Formula; System; Method; O 1s XPS binding energy on the vacuum scale with single-line experimental calibration [eV]; EB(O 1s) − EB(O 1s of O bonded to 2 H in gas-phase H2O) [eV]; ΔBE_initial(O 1s) vs. O bonded to 2 H in H2O(g) [eV]; Electronic relaxation part of the oxygen 1s XPS shift, referenced to O attached to 2 H in H2O vapour [eV]
gaseous tetrahydrofuran (THF); O atom (bonded to 2 C), isolated molecule; r2SCAN ΔSCF on r2SCAN+rVV10 geometries; 537.96; -1.94; -0.35; -1.59